Simulation summary

At the a learned potential, quasi-harmonic to first order, on a structure that the potential relaxed and DFT didn't level, LiNiAsO4 (space group Imma) shows an α_L (directional avg., 300 K, ML potential) of 9.5 ppm/K, a MLIP-predicted mean CLTE, 300 K to 1000 K of 11.5 ppm/K, an average Grüneisen parameter at room temperature from a machine-learning potential of 1.34, a thermal pressure coefficient at room temperature from a machine-learning potential of 4.18 MPa/K, a MLIP-predicted coefficient of thermal expansion α_a at room temperature of 15.2 ppm/K and a linear thermal expansivity parallel to b at room temperature (machine-learned force field) of 7.1 ppm/K.

According to hybrid DFT (HSE06), BaSm2PtO5 (space group P4/mbm, tetragonal) (remark: 4f levels left out) has a calculated min. direct gap of 4.01 eV.

At the a thermal average over PBEsol's bands (fitted to HSE06's) level, CuZn2AlSe4 (space group I-42m, tetragonal) (carriers: electrons) shows a conduction-band conductivity mass m*_σ based on HSE06 band energies of 0.158 m_e.

At the r2SCAN+rVV10 level, the (010) surface of Ta2SiTe4 (space group P-1) shows an ionization potential (IP) of 4.40 eV.

According to DFT (r2SCAN), a (10-11) slab of LiMoN2 (space group P6_3/mmc, hexagonal) has a work function of 5.15 eV.

According to BEEF-vdW, NdAg3As (space group Cmme, orthorhombic) (remark: 4f levels left out) has a calculated energy gap of 0.00 eV.

At the DFT (r2SCAN) level, a (021) slab of Sc7Ti4N12 (space group P-1, triclinic) shows a work function of 3.04 eV.

At the DFT (r2SCAN) level, BeB2CN4 (space group I-42m, tetragonal) shows a density ρ of 3.43 g/cc, an energy above the lowest-energy combination of other phases of 98 meV per atom and a cohesive energy of 6.26 eV/atom.

According to r2SCAN+rVV10, Mg11Zn(NO3)2(OH)14F8 (space group P1) has a shear modulus μ of 21 GPa and a Young's modulus of 56 GPa.

At the a symmetry test for piezoelectricity level, perovskite KTaO3 shows a max. k_t² of 0.0 %, a highest longitudinal piezoelectric charge constant of 0.0 pC/N, a magnitude of the longitudinal piezoelectric coefficient d_33 along c of 0.0 pC/N, an e_33,max of 0.00 C/m², a maximum effective transverse piezoelectric coefficient e31,f of 0.00 C/m² and a maximum longitudinal piezoelectric voltage coefficient of 0.0 mV m/N.

At the the Bethe-Salpeter equation (on r2SCAN's bands, from G0W0's gap) level, BiHfTi2O8 (space group P-42m, tetragonal) (gap: G0W0) shows a calculated first bright exciton energy (based on the G0W0 gap) of 1.17 eV.

According to DFT (r2SCAN), a (0001) slab of Ca2Mg2Zn15 (space group R-3m, rhombohedral) has a surface formation energy of 0.91 J m⁻².

At the r2SCAN+U level, MgVO3 (space group Cmcm) shows a bulk modulus B_0 of 120 GPa.

At the hybrid DFT (HSE06) level, CaZn2TiTaN5 (space group Cc, monoclinic) shows a magnetic moment per atom of 0.00 Bohr magnetons per atom.

At the DFT-PBEsol level, CoGe2 (space group Fm-3m, cubic) shows a shear modulus μ of 42 GPa and a Young's modulus of 116 GPa.

According to DFT (r2SCAN), HfMnCo4Al2 (space group P4/mmm, tetragonal) has a calculated energy gap of 0.00 eV.